DFT results

gaseous SiMe2F(NHSiMe3)⁺, doublet, cation of: fluorodimethyl(trimethylsilylamino)silane by ωB97X-D3(BJ) => F-Si-N angle (at the central atom) 102 degrees